## In2BiSb in P-4m2
HSE06 results
remark: doubtful: it includes the strain energy of another functional's geometry
mixing enthalpy with respect to F-43m InSb and F-43m InBi: 5.709 meV atom⁻¹